1. YZr3N4 (space group Cmmm), neutral missing nitrogen atom (next to 1 Y and 5 Zr), 32-atom cell, from the pure elements: PBEsol formation energy 3.55 eV
2. Pt3Pd3Ge2Si (space group P3), neutral silicon on the germanium site (3-fold site), 27-atom cell, from the pure elements: HSE06 (remark: doubtful: it includes the strain energy of another functional's geometry) formation energy -0.55 eV
3. sodium orthotitanate (space group P-1), neutral missing oxygen atom (site 3 of 4), 36-atom cell, from the pure elements: WC (remark: doubtful: it includes the strain energy of another functional's geometry) formation energy 6.01 eV
4. WMoSSe3 (space group P-6m2), neutral selenium on the tungsten site (next to 6 S), 36-atom cell: LDA calculated gap between the highest occupied and lowest unoccupied levels 0.000 eV